- amorphous Ga2O3, Ga atom (bonded to 4 O; to 5 O without the defect; 2.25 Å from the defect) at an O vacancy (charge 0; the missing O was bonded to 3 Ga; nearest metals Ga at 1.5 Å, Ga at 1.6 Å, Ga at 2.2 Å, Ga at 3.4 Å and Ga at 3.5 Å): HSE06 on r2SCAN geometries (remark: such values missed their lab check; a learned potential made the glass; the sign means little, as η is near 1) ⁷¹Ga NMR quadrupolar coupling parameter C_Q -20.4 MHz
- amorphous gallium-zinc oxide (2:1 Ga:Zn), Ga atom (bonded to 4 O; 2.20 Å from the defect) at interstitial H (charge +1; as a hydroxyl; nearest metals Ga at 2.2 Å, Ga at 2.3 Å, Ga at 2.6 Å, Ga at 2.8 Å and Ga at 3.4 Å): LAK on r2SCAN geometries (remark: such values missed their lab check; a learned potential made the glass) ⁷¹Ga NMR quadrupolar coupling parameter C_Q -16.1 MHz
- low-density amorphous InGaZnO4 (5.24 g/cm³), Ga atom (bonded to 5 O; 2.90 Å from the defect) at an O vacancy holding two H (charge +2; as one H on metal and a hydroxyl; the missing O was bonded to 2 In and 2 Zn; nearest metals In at 2.0 Å, In at 2.2 Å, Zn at 2.2 Å, Zn at 2.3 Å and Ga at 3.4 Å): r2SCAN (remark: such values missed their lab check; a learned potential made the glass) ⁷¹Ga NMR quadrupolar coupling parameter C_Q -17.3 MHz, asymmetry ηQ of the quadrupole coupling tensor 0.58
- amorphous phase of In-Ga-Zn-O with 4:1:1 cation stoichiometry, Ga atom (bonded to 4 O; 2.07 Å from the defect) at an O vacancy (charge +2; the missing O was bonded to 3 In and 1 Ga; nearest metals Ga at 2.1 Å, In at 2.5 Å, In at 2.5 Å, In at 2.6 Å and Zn at 2.8 Å): LAK on r2SCAN geometries (remark: such values missed their lab check; a learned potential made the glass; the sign means little, as η is near 1) ⁷¹Ga NMR quadrupolar coupling parameter C_Q 20.3 MHz
- amorphous phase of In-Ga-Zn-O with 2:2:1 cation stoichiometry, Ga atom (bonded to 4 O at 1.81 to 1.88 Å) (the lower in coupling of 2 such), no defects, quench #6: HSE06 on r2SCAN geometries (remark: such values missed their lab check; a learned potential made the glass) ⁷¹Ga NMR quadrupolar coupling parameter C_Q -17.6 MHz
- amorphous phase of In-Ga-Zn-O with 1:3:6 cation stoichiometry, Ga atom (bonded to 4 O; 3.54 Å from the defect) at an O vacancy holding one H (charge +1; as H on metal; the missing O was bonded to 2 Ga and 1 Zn; nearest metals Ga at 1.8 Å, Zn at 2.3 Å, Ga at 2.3 Å, Zn at 3.1 Å and Ga at 3.1 Å): HSE06 on r2SCAN geometries (remark: such values missed their lab check; a learned potential made the glass) ⁷¹Ga NMR quadrupolar coupling parameter C_Q 14.4 MHz
- amorphous phase of In-Ga-Zn-O with 1:3:2 cation stoichiometry, Ga atom (bonded to 4 O; 3.20 Å from the defect) at an O vacancy holding one H (charge +1; as H on metal; the missing O was bonded to 2 Ga and 1 Zn; nearest metals Ga at 2.0 Å, Ga at 2.0 Å, Zn at 2.9 Å, Ga at 3.2 Å and Ga at 3.3 Å): r2SCAN (remark: such values missed their lab check; a learned potential made the glass) ⁷¹Ga NMR quadrupolar coupling parameter C_Q 20.7 MHz, asymmetry ηQ of the quadrupole coupling tensor 0.75
- amorphous phase of In-Ga-Zn-O with 2:1:2 cation stoichiometry, Ga atom (bonded to 4 O at 1.83 to 1.85 Å), no defects, quench #3: r2SCAN with semicore states (remark: such values missed their lab check; a learned potential made the glass) ⁷¹Ga NMR quadrupolar coupling parameter C_Q -12.7 MHz